Simulation summary

With HISS, we obtain for interstitial H near the interface of SiO2 on relaxed Si0.25Ge0.75(001) (8.7 Å into Si₀.₂₅Ge₀.₇₅ from interface 1, bonded to 1 Ge + 1 Si at charge +1 and to 1 Si at charge -1) (remark: one site in one model; a metastable level in HSE06; its depth differs with its charge; the same calculation in HSE06 missed its lab check) a +1/0 trap level above the Si₀.₂₅Ge₀.₇₅ valence band edge of 0.84 eV and a 0/-1 trap level above the Si₀.₂₅Ge₀.₇₅ valence band edge of 0.45 eV.